Calculated properties

crystal & symmetry & theory & dimensionless figure of merit at 600 K, optimized over hole concentration, with the phonon thermal conductivity scaled from 300 K \\
\hline
chalcopyrite MgSiAs$_{2}$ & I-42d & derived from AMSET without the carriers' screening of phonons (r²SCAN's bands fitted to HSE06's, with spin-orbit coupling), and from the phonons' Boltzmann equation (r²SCAN+rVV10) & 0.106 \\
Cu2Al2Te3Se & C2 & derived from AMSET without the carriers' screening of phonons (r²SCAN's bands fitted to HSE06's, with spin-orbit coupling), and from the phonons' Boltzmann equation (r²SCAN) & 0.275 \\
AgCuAl$_{2}$S$_{4}$ & I-42m & derived from AMSET without the carriers' screening of phonons (r²SCAN's bands fitted to HSE06's, with spin-orbit coupling), and from the phonons' Boltzmann equation (r²SCAN) & 0.292 \\
In$_{2}$Se$_{3}$ & Cc & derived from AMSET without the carriers' screening of phonons (r²SCAN's bands fitted to HSE06's, with spin-orbit coupling), and from the phonons' Boltzmann equation (r²SCAN+rVV10) & 0.176 \\